cubic InHfCu2 (space group Fm-3m) by DFT-PBEsol (remark: not checked against measurements) → Fermi surface area summed over both spins 24.8 Å⁻², mean Fermi velocity 7.56 ×10⁵ m/s, density of states at the Fermi level 0.320 states/(eV atom)
tetragonal Ni2YSi2 (space group I4/mmm) by LAK (remark: not checked against measurements) → Fermi surface area summed over both spins 29.3 Å⁻², mean Fermi velocity 5.33 ×10⁵ m/s, density of states at the Fermi level 0.635 states/(eV atom)
CuAu3 (space group Pm-3m) by RPBE (remark: not checked against measurements) → Fermi surface area summed over both spins 29.7 Å⁻², mean Fermi velocity 11.0 ×10⁵ m/s, density of states at the Fermi level 0.308 states/(eV atom)
L21 AlNbNi2 by RPBE (remark: not checked against measurements; the lattice has imaginary phonons at 295 K in one or more functionals) → Fermi surface area summed over both spins 23.5 Å⁻², mean Fermi velocity 3.54 ×10⁵ m/s, density of states at the Fermi level 0.596 states/(eV atom)
AlB2-type NbB2 (space group P6/mmm) by RPBE (remark: not checked against measurements) → Fermi surface area summed over both spins 49.9 Å⁻², mean Fermi velocity 8.61 ×10⁵ m/s, density of states at the Fermi level 0.356 states/(eV atom)
AlV2C MAX phase by DFT-PBEsol (remark: not checked against measurements) → Fermi surface area summed over both spins 25.4 Å⁻², mean Fermi velocity 3.90 ×10⁵ m/s, density of states at the Fermi level 0.593 states/(eV atom)
A15 Mo3Al (space group Pm-3n) by r²SCAN + SOC (remark: not checked against measurements) → Fermi surface area summed over both spins 21.1 Å⁻², mean Fermi velocity 5.16 ×10⁵ m/s, density of states at the Fermi level 0.419 states/(eV atom)
hexagonal Rh3LaSi2 (space group P6/mmm) by LAK (remark: not checked against measurements; the lattice has imaginary phonons at 295 K in one or more functionals) → Fermi surface area summed over both spins 16.9 Å⁻², mean Fermi velocity 8.35 ×10⁵ m/s, density of states at the Fermi level 0.225 states/(eV atom)
B2 AlRh by DFT-HSE06 (remark: not checked against measurements) → Fermi surface area summed over both spins 16.5 Å⁻², mean Fermi velocity 9.99 ×10⁵ m/s, density of states at the Fermi level 0.167 states/(eV atom)
cuprostibite (Cu2Sb) by RPBE (remark: not checked against measurements) → Fermi surface area summed over both spins 26.4 Å⁻², mean Fermi velocity 9.16 ×10⁵ m/s, density of states at the Fermi level 0.325 states/(eV atom)
cubic Mg (space group Im-3m) by TASK (remark: not checked against measurements; the lattice has imaginary phonons at 295 K in one or more functionals) → Fermi surface area summed over both spins 27.1 Å⁻², mean Fermi velocity 12.5 ×10⁵ m/s, density of states at the Fermi level 0.326 states/(eV atom)
Ru2Si (space group Pnma) by r²SCAN + SOC (remark: not checked against measurements) → Fermi surface area summed over both spins 23.3 Å⁻², mean Fermi velocity 3.23 ×10⁵ m/s, density of states at the Fermi level 0.712 states/(eV atom)